First-principles data

Formula & System & Theory & Remark & Distance from Ti to its nearest bonded Cl neighbour [Å] & Length of the longest titanium–chlorine bond [Å] & Length of the Ti-Co bond to the substrate [Å] & Smallest r(Ti–Si) to a substrate atom [Å] & Maximum bond length r_max(Ti–Si_surf) [Å] & Vertical distance above the highest heavy atom of the adsorbate-free surface [Å] \\
\hline
CoSi2(111) (bare, Si-Co-Si termination) & Ti atom (bonded to 4 Cl, and to Co and 2 Si of the surface) of intact adsorbed TiCl4, coverage 0.91 per nm² & r2SCAN+rVV10 & at best metastable, as a reacted form is lower & 2.22 & 2.47 & 2.43 & 2.89 & 2.90 & 2.0 \\